Calculated properties

| Formula | Symmetry | System | Theory | Remark | Result |
|---|---|---|---|---|---|
| amorphous SiO2 surface bearing 4.1 OH groups per nm² | - | reaction O-H* + Ru(cymene)(chd) → O-Ru(chd)(cymene·H)* (Ru(cymene)(chd) = (1,3-cyclohexadiene)(p-cymene)ruthenium), in-plane cell area 1.45 nm² | ωB97M-V//r²SCAN+rVV10 | not checked against measurements; one patch of a glass that a learned potential made; the reference surface relaxed to a lower form; the slab has a lower form | adsorbed-product state energy with respect to the isolated reactants (with annealing of the surface) -0.93 eV |
| restructured hexagonal La2O3(0001) surface, hydroxylated with OH groups, onto which 5.0 HCl per nm² have been adsorbed | - | 1.20 nm² slab cell | r²SCAN+rVV10 | a rebuilt layer, which a real surface needn't reach | avg. Bader partial charge prior to modification, surface O binding 1 added H -1.38 e; mean net atomic charge (Bader) after modification, surface O with 1 added H neighbours -1.35 e; mean O–La back-bond length before modification, for back bonds that stay intact, surface O bonded to 1 of the added H 2.507 Å; post-modification average O–La back-bond distance (unbroken bonds) at surface O sites with 1 added H 2.640 Å |
| Si(100)-2×1:H, with a single H on every dimer atom | - | reaction Si-H* + Hf(NMe2)4 → Si-Hf(NMe2)3* + HNMe2 (Hf(NMe2)4 = tetrakis(dimethylamido)hafnium) at a full inhibitor layer of butylphosphonic acid (bound by BuPO3H2 + H* → PC4H10O3* + H2; 5.1 per nm²), in-plane cell area 1.18 nm² | r²SCAN+rVV10 | not checked against measurements; a surface atom is drawn up, over an unknown barrier; from a constrained structure, not a true saddle; its electronic state is in doubt; other bonds change too | transition-state energy referenced to the reactants at infinite separation 5.83 eV; barrier height measured from the adsorbed state 6.57 eV |
| cubic gallium monoarsenide | F-43m, #216 | Li interstitial at an extrinsic (111) SF, q = +1, with respect to the lowest-energy bulk site on the polar fault's low-energy side | HSE06 on r²SCAN geometries (VASP) | not checked against measurements; uncertain by about 0.005 eV from the potential step across the fault | E_site (0.4 Å from the fault midplane toward the cation face, neighbors: 4 As) -0.022 eV |
| hydroxylated α-Al2O3(0001), with 15.3 bridging OH per nm² | - | C atom (in a molecule with no bond to the surface; bonded to 3 H and C; one of 2 alike) of intact adsorbed acetylacetone (enol), coverage 0.73 per nm² | HSE06 ΔSCF on r²SCAN+rVV10 geometries | - | C 1s XPS binding energy referred to the vacuum level of the surface before adsorption and calibrated to a single measured peak 289.87 eV |
| aqueous cleavage of the Si-O bond of Si(OSi(OH)3)2F-OSi(OH)3 (a cluster model of SiO2) by HF | - | 3 added explicit waters, c(etchant) = 1 mol/L, along the associative path | ωB97M-V/SMD//B3LYP-D4 | this method missed its lab check | relative Gibbs energy of the post-reaction complex (25 °C, separated reactants as zero) 13.5 kJ/mol |
| one N atom replacing one O atom in a-InGaZnO4 cooled at a rate of 3 K ps⁻¹ | - | O site with bonds of 1.88 Å to Ga, 2.02 and 2.10 Å to Zn and 2.29 Å to In before substitution | HSE06 (relaxed in HSE06) | a learned potential made the glass; not checked against measurements, and a related check on crystals missed; one site in one model | V_O filling energy per ½N2 (charge 0 vacant, -1 occupied, ε_F at the CBM, negative if energy is released) -0.15 eV; V_O filling energy per ½N2 (charge +2 vacant, -1 occupied, ε_F at the CBM, negative if energy is released) 0.18 eV |
| SiHN(C(CH3)(NCH3))(CH3) adsorbed on Ni/Si-terminated NiSi(111) | - | - | rev-vdW-DF2 | this method missed its lab check; the surface itself rearranges | formation energy ΔE_f with respect to gaseous CH4, NH3, SiH4 and H2 2.08 eV |
| interstitial molecular O2 in amorphous indium gallium oxide (In:Ga = 1:1) | - | site beside a cavity, triplet O2 when q = 0, no metal–O bond at either end | r2SCAN | a learned potential made the glass; not checked against measurements, and a related check on crystals missed; one site in one model | (0/1−) level's depth below the conduction band minimum 0.11 eV |
| beta-Si3N4 | P63/m | Ir on Si's site, charge +1, atom: N with 2 Si at 1.74 to 1.76 Å and 1 Ir at 1.84 Å, 1.8 Å from the defect | r²SCAN ΔSCF | such values missed their lab check | N 1s binding energy shift with respect to the corresponding site in the pristine bulk 1.28 eV; N 1s core-level binding energy shift relative to the average over N sites in the perfect crystal 0.98 eV; initial-state contribution to the N 1s core-level shift relative to the same site in the perfect crystal 2.27 eV; screening contribution to the N 1s binding-energy shift with respect to the corresponding site in the pristine crystal -0.99 eV |
| clean Cu(111) | - | H2O adsorbed on a full inhibitor layer of aniline (bound by aniline → C6H6N* + ½ H2; 5.4 per nm²), in-plane cell area 1.48 nm² | optB88-vdW//r²SCAN+rVV10 | r2SCAN+rVV10 missed its lab check on layers' densities and losses; the reference surface relaxed to a lower form | E_ads of the molecule (negative = bound) -0.03 eV |
| the reaction SiF3I* → SiF3* + I* on Si-terminated NbSi2(10-12) | - | - | r²SCAN+rVV10//rev-vdW-DF2 | the same calculation in rev-vdW-DF2 missed its lab check | activation energy (E_a) relative to the adsorbed reactant state 0.17 eV; apparent activation barrier, referenced to the gas-phase reactant -0.19 eV |
| the gas-phase reaction Si(SiH3)(OMe)3 → Si(SiH3)(OMe)2 + OMe | - | - | a collision-limit estimate on ωB97M-V//PBE0-D3(BJ) | not checked against measurements | log10 k_∞ (s⁻¹), upper bound, 200 °C -34.6; log10 k_∞ (s⁻¹), upper bound, 300 °C -25.2; log10 k_∞ (s⁻¹), upper bound, 400 °C -18.5 |
| AlMe3 adsorbed on bare Re(0001) | - | molecular adsorption, coverage 0.95 nm⁻² | r²SCAN+rVV10 | - | shortest bond from adsorbate Al to surface Re 2.59 Å; shortest bond from adsorbate C to surface Re 2.45 Å; largest-magnitude change in Al-C bond length on adsorption (signed) 0.138 Å; largest-magnitude change in C-H bond length on adsorption (signed) 0.026 Å |
| gas-phase dissociation GaCl2(NMe3)⁺ → GaCl(NMe3) + Cl⁺ | - | - | ωB97M-V//ωB97X-D3(BJ) | not checked against measurements | 0 K dissociation energy 9.30 eV |
| free-standing (011) slab of polar orthorhombic (Pca21) Hf0.5Zr0.5O2 with 8 cation layers | - | polar axis c, Hf and Zr in alternate planes, with 1 × (O²⁻ added on the positive face and O²⁻ taken off on the negative face) per 37 Å² cell | r²SCAN+rVV10 | not checked against measurements; it may have no barrier to the lower form; only metastable | average bond distance in metal layer 7 counting from the positively polarised surface 2.123 Å; average bond distance in metal layer 8 counting from the positively polarised surface 2.050 Å |
| amorphous TiO2 with 4.1 OH per nm² | - | reaction O-H* + Hf(NMe2)4 → O-Hf(NMe2)3* + HNMe2 (Hf(NMe2)4 = tetrakis(dimethylamido)hafnium) at a full inhibitor layer of bis(dimethylamino)dimethylsilane (bound by SiMe2(NMe2)2 + H* → SiC4H12N* + C2H7N; 2.0 per nm²), 1.46 nm² cell, gas at 10 Pa | transition-state theory on rev-vdW-DF2//r²SCAN+rVV10 | not checked against measurements; from a constrained structure, not a true saddle; one patch of a glass that a learned potential made; the true top may be higher; with estimated vibrations | log10 of the site-normalized net reaction rate in s⁻¹ at 150 °C, with competing channels neglected -6.7; log10 of the site-normalized net reaction rate in s⁻¹ at 250 °C, with competing channels neglected -6.6; log10 of the site-normalized net reaction rate in s⁻¹ at 350 °C, with competing channels neglected -6.5 |
| adsorbed cyclo-C(CH)CCHCHCH on the (111) surface of platinum | - | - | rev-vdW-DF2 | - | shortest C–Pt bond length between adsorbate and surface 1.97 Å; longest C-C bond length in the adsorbate 1.47 Å |
| Ge:In (Fd-3m, [In] = 2.0×10²⁰ cm⁻³, 0.463% of Ge sites) | - | periodically repeated neutral dopants, lattice constants fixed at the undoped r2SCAN values | r2SCAN | not checked against measurements | calculated lattice-strain contribution to the doping-induced band gap change -0.007 eV |
| amorphous In-Ga-Zn oxide (In:Ga:Zn = 4:1:1) | - | In atom (neighbours O at 2.08, 2.11, 2.12, 2.16 and 2.18 Å; nearest metal In at 3.09 Å; 2.73 Å from the defect) at interstitial H (charge 0; as H on metal; nearest metals Zn at 1.7 Å, In at 2.7 Å, In at 2.7 Å, In at 2.8 Å and In at 3.0 Å) | LAK on r²SCAN geometries | a learned potential made the glass; the isotropic part lacks core polarization; this form is never the stable one in HSE06 | ¹¹⁵In hyperfine tensor average (A_xx + A_yy + A_zz)/3 -40.9 MHz; ¹¹⁵In hyperfine interaction along the principal axis of weakest coupling -39.6 MHz; ¹¹⁵In hyperfine coupling tensor principal component (intermediate in magnitude) -41.1 MHz; largest-magnitude principal value of the ¹¹⁵In hyperfine tensor -42.1 MHz |
| gaseous Hf(NEtMe)3 | - | name: tris(ethylmethylamido)hafnium | ωB97X-D3(BJ) | - | ZPVE 9.016 eV |
| Zr–Cs pair (neutral atoms, isolated) | - | lowest electronic state found, head-on collision, vs. center-of-mass energy | scalar-relativistic CCSD(T) | not checked against measurements; less sure, as one determinant describes the pair poorly | closest-approach distance at 1 eV 2.453 Å; closest-approach distance at 3 eV 2.210 Å |
| Ru at the coincidence interface of Mo(001) with TiN(001) | - | one solute atom per 0.79 nm², matched at 8:9 surface cells, rotated by 45°, TiN strained by -0.7% and -0.7% | RPBE | not checked against measurements; an idealized interface, with no sites tried inside the TiN | min E_seg vs. substitutional solute in bulk Mo (E_seg < 0: segregation favored) -1.82 eV |
| an O vacancy with 2 N in place of 2 O beside it near the interface of amorphous HfO2 on amorphous In2O3 | - | 2.0 Å into the amorphous HfO2 from interface 1 | HSE06 | one site in one model; this method missed its lab check | isotropic HFCC (14N) of the atom with the largest spin population, charge state +4 13.8 MHz |